rock-salt BaS by PBE+D3 => orientationally averaged electronic relative permittivity ε_r,∞ 4.805, polarization-averaged long-wavelength refractive index 2.192, linear birefringence (e-ray index minus o-ray index) 0.000; vs measured: electronic permittivity = 4.64 (rock-salt), refractive index = 2.16 (at 590 nm)
Al5RhW2 [P4/mmm, No. 123] by DFT-PBEsol (remark: without LO-TO splitting) => top zone-centre optical mode 372 cm-1